ordered Cs0.5Rb0.5PbBr3 (#123) by vdW-DF-cx -> hole effective mass m_h* harmonically averaged over directions 0.173 m₀